First-principles data

transition-state theory on RPBE//r2SCAN+rVV10 gives the reaction O-Nb(OEt)4* + H2O → O-Nb(OH)(OEt)3* + EtOH (co-reactant's ligand exchange; following O-H* + Nb(OEt)5 → O-Nb(OEt)4* + EtOH; the grafted Nb is bonded to one O and one OH of the surface) on low-cristobalite SiO<sub>2</sub>(101) carrying 4.9 single (Q³) SiOH groups per 100 Å² (lateral cell size 1.63 nm²) (remark: r2SCAN+rVV10 missed its lab check on barriers; the products lie above the transition state) a log10 of the rate of crossing the barrier in s⁻¹ (from the gas at 1 Torr, per free site, 400 °C) of 2.3, a log10 of the rate constant of crossing the barrier in s⁻¹ (from the adsorbed state, 100 °C) of 10.8, a log10 of the rate constant of crossing the barrier in s⁻¹ (from the adsorbed state, 200 °C) of 11.2, a log10 of the rate constant of crossing the barrier in s⁻¹ (from the adsorbed state, 300 °C) of 11.4 and a log10 of the rate constant of crossing the barrier in s⁻¹ (from the adsorbed state, 400 °C) of 11.5.